Compound  Space group  System  Functional  Remark  Surface energy γ [J/m²]  lab value
W  Im-3m, #229  (110) surface plane, 13.4 Å thick layer  DFT-PBEsol  -  3.53  W (Im-3m): mean surface energy = 2.9 J/m² (crystal-vapor)
GaAl2AsSb2  P3m1, #156  (11-20) surface plane, 4.3 Å thick layer  DFT-PBE  -  0.42  -
NiCo2Ge2  P3m1, #156  (11-20) surface plane, 7.7 Å thick layer  PET-OMat-S (machine-learned potential)  -  1.38  -
CdGeP2 chalcopyrite  -  (110) surface plane, 6.1 Å thick layer  DFT-PBE  doubtful: it includes the strain energy of another functional's geometry  0.59  -
δ-TiH2  -  (110) surface plane, 13.9 Å thick layer  r2SCAN+rVV10  doubtful: it includes the strain energy of another functional's geometry  1.94  -
Tl2VCS  P-6m2, #187  (11-20) surface plane, 3.5 Å thick layer  SevenNet-l3i5 (machine-learned potential)  -  0.65  -
sphalerite ZnTe  -  (110) surface plane, 19.7 Å thick layer  PET-MAD-S 1.6+D3(BJ) (machine-learned potential)  -  0.48  surface energy = 0.56 J/m² ((110) face, fracture energy, fracture experiments)
TiNiGe2  Pmn2_1, #31  (100) surface plane, 5.8 Å thick layer  PET-OMat-S (machine-learned potential)  -  1.09  -
PtCu3  Pm-3m  (111) surface, 8.6 Å film  DFT-PBEsol  doubtful: it includes the strain energy of another functional's geometry  1.73  -
ZnGeN2  R-3m  (10-10) surface, 4.3 Å film  PET-OMAD-S (machine-learned potential)  -  1.50  -
MnFe6  C2/m  (100) surface, 10.1 Å film  DFT-PBEsol  doubtful: it includes the strain energy of another functional's geometry  3.21  -
KSr2AsI2  P-6m2  (11-20) surface, 9.0 Å film  PBEsol+D3(BJ)  doubtful: it includes the strain energy of another functional's geometry  0.65  -
MgZnO2  R3m  (11-20) surface, 9.8 Å film  PET-OMAD-S (machine-learned potential)  -  1.23  -
WC-type NbN  -  (11-20) surface plane, 7.4 Å thick layer  DFT-r2SCAN  -  3.18  -
β-Si3N4  -  (0001) surface plane, 5.9 Å thick layer  PET-OMat-S (machine-learned potential)  -  2.61  Si3N4 (phase not stated): mean surface energy = 1.8 J/m² (clean powder surface)
fcc Cu  -  (001) surface plane, 16.3 Å thick layer  DFT-PBE  -  1.43  Cu (Fm-3m): mean surface energy = 1.65 J/m²